| Formula | Space group | System | measured | Functional | Remark | Result |
|---|---|---|---|---|---|---|
| Pt4PdNi5 | P4/mmm | (110) surface, 7.6 Å film | - | GGA-PBEsol | - | magnetic moment per atom 0.49 Bohr magnetons per atom |
| Zr2N2Te | #194 | Bi_Te defect, 1/6 substitution | - | GGA-PBEsol | - | electronic DOS in a window of about ±0.4 eV centered on the Fermi energy 0.166 states/eV per atom |
| Ti3FeAl3Si2 | #157 | Ni_Si defect, 1/6 substitution | - | PET-OMat-S (machine-learned potential) | - | substitution energy 0.25 eV |
| (110) Sr2Ir surface | #225 | 10.1 Å thick film | - | HSE | - | computed VBM–CBM gap 0.00 eV |
| Ge2N2O | Cm | Ta substituting for Ge, 1 in 12 | - | GGA-PBEsol | doubtful: it relaxed to a cell whose proportions differ from the given one's by over 8% | net spin magnetic moment per cell 0.924 μ_B; largest on-site spin moment 0.253 μ_B |
| Sr2Au2Ge3 | #11 | As_Ge defect (9-fold site), 1/12 substitution | - | r²SCAN+SOC | - | electronic DOS in a window of about ±0.4 eV centered on the Fermi energy 0.263 states/eV per atom |
| (110) TiV2 surface | #139 | 4.3 Å thick film | - | HSEsol | - | computed VBM–CBM gap 0.00 eV |
| SnTe2 | Pa-3 | Se substituting for Te, 1 in 16 | - | optPBE-vdW | doubtful: it includes the strain energy of another functional's geometry | substitution energy -0.05 eV |
| Al6P5As | #21 | - | - | rVV10 | doubtful: it includes the strain energy of another functional's geometry | heat of formation -0.64 eV per atom |
| La2PtNiZn4 | #38 | - | - | r²SCAN | - | volume per atom 19.4 Å³ per atom |
| ScAg3Al2 | P63/mmc | - | - | HSE | - | electronic DOS in a window of about ±0.4 eV centered on the Fermi energy 0.351 states/eV per atom |
| Y6In5Ga | Cmmm | - | - | DFT-LDA | - | electronic DOS in a window of about ±0.4 eV centered on the Fermi energy 0.617 states/eV per atom |
| (010) CdTe surface | #61 | 18.4 Å thick film | CdTe (F-43m): ionisation energy = 5.78 eV | GGA-PBEsol | - | VBM depth below vacuum 5.33 eV |
| Mg5SSe4 | I-4 | - | - | GGA-PBEsol | - | harmonic mean of the directional hole effective masses 0.540 mₑ; Voigt–Reuss–Hill shear modulus 15.63 GPa; Young's modulus E in the Hill approximation 42.46 GPa; c11 66.76 GPa; c12 38.93 GPa; c13 44.25 GPa |
| (10-10) TlBr surface | #194 | 11.6 Å thick film | - | r²SCAN | - | electron affinity χ 2.42 eV |
| Fr2NaRhF6 | #225 | - | - | r²SCAN | - | a-axis lattice constant 8.863 Å |